Computed values

| compound | symmetry | system | theory | remark | result |
|---|---|---|---|---|---|
| rhombohedral Sc3Ti5N8 | R-3m, no. 166 | - | r2SCAN meta-GGA | - | average volume per atom 10 Å³/atom |
| orthorhombic IrPdB | Fdd2, no. 43 | dilute O on the B site | r2SCAN meta-GGA | - | heat of solution ΔH_sol at the solubility limit 5.67 eV; volume change 2.7 Å³ per solute atom |
| tetragonal LiAlTe2 | I-42d, no. 122 | Li-site vacancy | r²SCAN+rVV10 with HSE06 band edges | further charges may be stable | no. of unpaired electrons for defect charge 0 1; no. of unpaired electrons for defect charge -1 0.00 |
| triclinic (O2)PdF5 | P1, no. 1 | (013) surface plane, terminated by F (out of (O2)PdF5), with PdF4 (out of (O2)PdF5) and (O2)PdF5 beneath and, on the other side, terminated by O2F (out of (O2)PdF5), with O2PdF4 (out of (O2)PdF5) and (O2)PdF5 beneath | r²SCAN+rVV10 | The work function lies outside the usual range, so it may be wrong | surface energy γ̄ (mean of top and bottom surfaces) 0.28 J/m2; average of the principal surface stresses (mean of both faces, tension positive) -0.2 N/m |